Calculated properties

Task: estimate the r²SCAN result for Na2CuAsS4 (space group I-42m).
Answer: lowest optical phonon at the zone centre (negative if imaginary) 74.89 cm⁻¹

Q: What does LDA give for the Mg-Y-Cu compound MgYCu2 (space group Fm-3m)?
A: The lowest optical phonon at the zone centre (negative if imaginary) is 87.38 cm⁻¹.